First-principles data

bare monoclinic HfO2(-111), C atom (bonded to 3 H and Al, and to Hf of the surface) of intact adsorbed AlMe2Cl, coverage 0.76 per nm²
functional: HSE06 ΔSCF on r2SCAN+rVV10 geometries
remark: not checked against measurements
core-level C 1s binding-energy shift (relative to C bonded to 3 H and Al in gaseous AlMe2Cl): -1.10 eV

clean (110) surface of tungsten, C atom (in C6H5CoO; bonded to H, 2 C and Co; one of 5 alike) of the adsorbed product of the step CoCp(CO)2 → Co(C5H5)(CO)* + CO*, surface coverage 0.88 nm⁻²
functional: RPBE ΔSCF on r2SCAN+rVV10 geometries
remark: not checked against measurements; the product may have lower forms
core-level C 1s binding-energy shift (relative to C bonded to H, 2 C and Co in gaseous CoCp(CO)2, after adding the adsorbate-free surface's work function): -1.51 eV

clean (110) surface of molybdenum, C atom (bonded to H, 2 C and Zr; one of 5 alike) of intact adsorbed ZrCp(NMe2)3, surface coverage 0.89 nm⁻²
functional: PBEsol ΔSCF on r2SCAN+rVV10 geometries
remark: not checked against measurements; the hole is probably overscreened in this small cell; a charge-transfer final state, so the main line may lie higher
core-level C 1s binding-energy shift (relative to C bonded to H, 2 C and Zr in gaseous ZrCp(NMe2)3, after adding the adsorbate-free surface's work function): -0.01 eV

4H-silicon carbide in #186, interstitial hydrogen atom (H_i), 4H polytype, charge -1, atom: C with 4 Si at 1.86 to 1.90 Å, 2.2 Å from the defect
functional: r2SCAN ΔSCF
remark: such values missed their lab check
core-level C 1s binding-energy shift (relative to the same site in the perfect crystal): -0.61 eV
core-level C 1s binding-energy shift (relative to the mean over C's sites in the perfect crystal): -0.58 eV
initial-state part of the C 1s shift (relative to the same site in the perfect crystal): -0.58 eV
final-state (screening) part of the C 1s shift (relative to the same site in the perfect crystal): -0.03 eV

surface of dried amorphous SiO2, with exposed Si atoms under strain and 1.4 free OH per square nanometre, C atom (in CO; bonded to O, and to O and Si of the surface) of reacted CO (inserted into a surface Si-O bond), surface coverage 0.69 nm⁻²
functional: HSE06 ΔSCF on r2SCAN+rVV10 geometries
remark: not checked against measurements; one small patch, and a learned potential made the glass; the surface is metastable, as it has a lower form; other products may be lower; less sure, as electrons probably drifted into a level that the hole pulls down
core-level C 1s binding-energy shift (relative to C bonded to O in gaseous CO): -1.79 eV

clean (0001) surface of ruthenium, C atom (in C2H6N; bonded to 3 H and N; one of 4 alike) of the adsorbed product of the step Ti(NMe2)3* → Ti(NMe2)2* + NMe2* (earlier: Ti(NMe2)4 dissociates at its bond to NMe2), surface coverage 0.99 nm⁻²
functional: r2SCAN ΔSCF on r2SCAN+rVV10 geometries
remark: not checked against measurements; the product may have lower forms
core-level C 1s binding-energy shift (relative to C bonded to 3 H and N in gaseous Ti(NMe2)4, after adding the adsorbate-free surface's work function): -0.46 eV
initial-state part of the C 1s shift (relative to C bonded to 3 H and N in gaseous Ti(NMe2)4, after adding the adsorbate-free surface's work function): 1.96 eV
final-state (screening) part of the C 1s shift (relative to C bonded to 3 H and N in gaseous Ti(NMe2)4, after adding the adsorbate-free surface's work function): -2.42 eV

beta-Si3N4 in P63/m, C on N's site next to C on Si's site, charge -3, on the N site with 3 Si at 1.73 to 1.74 Å, atom: C with 1 C at 1.37 Å and 2 Si at 1.81 to 1.82 Å, part of the defect
functional: HSE06 ΔSCF on r2SCAN geometries
remark: such values missed their lab check
core-level C 1s binding-energy shift (relative to C on Si's site at charge 0): -8.35 eV

bare CoSi2(111), ending in a Si-Co-Si trilayer, C atom (bonded to 3 H and C; C-C 1.54 Å) of intact adsorbed AlEt3, coverage 0.91 per nm²
functional: PBEsol ΔSCF on r2SCAN+rVV10 geometries
remark: not checked against measurements; at best metastable, as a reacted form is lower
core-level C 1s binding-energy shift (relative to C bonded to 3 H and C in gaseous AlEt3, after adding the adsorbate-free surface's work function): -0.94 eV

hydroxylated α-Al2O3(0001), with 15.3 bridging OH per nm², C atom (bonded to 3 H and Ga; one of 3 alike) of intact adsorbed GaMe3, coverage 0.73 per nm²
functional: r2SCAN ΔSCF on r2SCAN+rVV10 geometries
remark: not checked against measurements
core-level C 1s binding-energy shift (relative to C bonded to 3 H and Ga in gaseous GaMe3): -1.57 eV
initial-state part of the C 1s shift (relative to C bonded to 3 H and Ga in gaseous GaMe3): -0.64 eV
final-state (screening) part of the C 1s shift (relative to C bonded to 3 H and Ga in gaseous GaMe3): -0.93 eV

clean (111) surface of iridium, C atom (bonded to H and 2 C; one of 4 alike) of intact adsorbed MgCp2, surface coverage 0.98 nm⁻²
functional: RPBE ΔSCF on r2SCAN+rVV10 geometries
remark: not checked against measurements; partly dissociated, with a bond stretched by over 18%
core-level C 1s binding-energy shift (relative to C bonded to H, 2 C and Mg in gaseous MgCp2, after adding the adsorbate-free surface's work function): -0.73 eV

Si(100)-(2×1):H,NH2 with one of each on every dimer and all NH2 along the same edge of the row, C atom (in C5H8O2; bonded to H and 2 C) of reacted acetylacetone (enol) (inserted into a surface Si-Si bond), surface coverage 0.85 nm⁻²
functional: r2SCAN ΔSCF on r2SCAN+rVV10 geometries
remark: not checked against measurements; other products may be lower
core-level C 1s binding-energy shift (relative to C bonded to H and 2 C in gaseous Hacac): -1.94 eV
initial-state part of the C 1s shift (relative to C bonded to H and 2 C in gaseous Hacac): -0.20 eV
final-state (screening) part of the C 1s shift (relative to C bonded to H and 2 C in gaseous Hacac): -1.74 eV

bare, unpassivated amorphous InGaZnO4, C atom (bonded to 3 H and N; one of 6 alike) of intact adsorbed In(NMe2)3, surface coverage 0.86 nm⁻²
functional: r2SCAN ΔSCF on r2SCAN+rVV10 geometries
remark: not checked against measurements; one small patch, and a learned potential made the glass
core-level C 1s binding-energy shift (relative to C bonded to 3 H and N in gaseous In(NMe2)3): 0.47 eV
initial-state part of the C 1s shift (relative to C bonded to 3 H and N in gaseous In(NMe2)3): 1.56 eV
final-state (screening) part of the C 1s shift (relative to C bonded to 3 H and N in gaseous In(NMe2)3): -1.09 eV

bare, unpassivated (110) GaAs, C atom (bonded to H and 2 C) of intact adsorbed acetylacetone (enol), surface coverage 0.74 nm⁻²
functional: r2SCAN ΔSCF on r2SCAN+rVV10 geometries
remark: not checked against measurements; less sure, as electrons probably drifted into a level that the hole pulls down
core-level C 1s binding-energy shift (relative to C bonded to H and 2 C in gaseous Hacac): -0.09 eV
final-state (screening) part of the C 1s shift (relative to C bonded to H and 2 C in gaseous Hacac): -1.60 eV